Computed values

At the DFT (r2SCAN) level, aluminum on the hafnium site in an amorphous HfO2/amorphous SiO2 stack between TiN(001) electrodes with 1.7 excess oxygen atoms per nm² (5.8 Å from the electrode's outer plane at interface 1 (with the amorphous HfO2), in the amorphous HfO2, at a site bonded to 7 O, 8.6×10¹³ per cm²) (remark: one site in one model) shows a charge state adopted at the electrode's Fermi energy of -1 e, a Bader electron transfer from the defect to the electrode of -0.41, a Q_Bader(Al) of 2.57 e and a closest-neighbor bond length of the Al atom, to O of 1.770 Å.